Formula  Space group  Case  Functional  Quadrupole coupling eQVzz/h of ⁷³Ge [MHz]  Net spin on the atom (in its Voronoi cell) [electrons]
alpha-quartz germanium dioxide  No. 152  Ge-site Mg, charge -1, spin 1/2, about C2 symmetry, nucleus: Ge with 4 O at 1.74 to 1.75 Å, 3.74 Å from the atom with the most spin, mean of 2 alike  r²SCAN on HSE06 geometries  9.18  0.000